Calculated properties

[transition-state theory on HSE06-D3(BJ)//r2SCAN+rVV10] OH-terminated amorphous SiO2 (4.1 OH nm⁻²), reaction [C4H10O2Si]H* + Ru(EtCp)2 → [C4H10O2Si]Ru(EtCp)* + EtCpH (Ru(EtCp)2 = bis(ethylcyclopentadienyl)ruthenium) at a full inhibitor layer of butyltrihydroxysilane (bound by Si(nBu)(OH)3 + H* → SiC4H11O2* + H2O; 2.8 per nm²), 1.45 nm² cell, gas at 10 Pa (remark: not checked against measurements; one patch of a glass that a learned potential made; the slab has a lower form; with estimated vibrations): Arrhenius activation energy of the reaction from the adsorbed state at 250 °C = 2.16 eV, common logarithm of the forward reaction rate coefficient (per second, from the adsorbed state) at 250 °C = -9.8, log10 of the reverse rate constant in s⁻¹ at 250 °C = 5.4, activation energy from the local Arrhenius slope for gaseous product desorption at 250 °C = 1.28 eV, log10[k_des(product) (s⁻¹)] at 250 °C = 5.4, lg of the reactive collision probability at the surface at 250 °C = -21.0